Computed values

Within DFT (PBEsol), a single Zn_ad on Si(111) with all top-layer Si atoms singly Cl-terminated (remark: the same calculation in r2SCAN+rVV10 missed its lab check on barriers; a barrier under about 0.01 eV isn't resolved) is found to have an activation energy for adatom hopping along the easiest direction of 0.007 eV.
Within rev-vdW-DF2, Ga adatom on θ-TaN(0001) with 1 ML NH at the next N sites (remark: the same calculation in r2SCAN+rVV10 missed its lab check on barriers; an idealized termination) is found to have an activation energy for adatom hopping along the easiest direction of 0.123 eV.
Within rev-vdW-DF2, a single Au adatom on Ge(100)-(2×1), with one H on each dimer atom (remark: the same calculation in r2SCAN+rVV10 missed its lab check on barriers; the adatom is metastable, as it's lower once it enters or rearranges the surface; it may sink or react before it hops; it has partly or wholly broken a bond of the surface) is found to have an activation energy for adatom hopping along the easiest direction of 0.609 eV and an activation energy for adatom hopping in the second easiest direction of 0.757 eV.
one Pb adatom on O/TiN(111) (θ_O = 1 ML, O on the sites of the next N layer) was studied in rev-vdW-DF2 (remark: the same calculation in r2SCAN+rVV10 missed its lab check on barriers; an idealized termination), where its activation energy for adatom hopping along the easiest direction equals 0.271 eV.